DFT results

- orthorhombic CeEu2Si4 (space group Immm, #71): r²SCAN field gradient Vzz (Eu) -2.05 ×10²¹ V/m², field gradient's asymmetry (Eu) 0.42, quadrupole coupling size (Eu) 44.8 MHz, highest NQR line (Eu) 13.0 MHz